Simulation summary

Q: What does DFT-PBEsol give for a random distribution of Ru on the Ir sublattice of Ir (space group Fm$\bar{3}$m, no. 225) (N$_{defects}$/N$_{sites}$ = 25.0/100)?
A: The closest Ru···Ru contact is 2.63 Å, the minimum Ru–Ir nearest-neighbor distance is 2.64 Å and the closest Ir···Ir contact is 2.66 Å.